When Ca2BaGe3O9 in P-1, #2 is calculated with DFT-HSE06, the calculated Eg is 5.13 eV.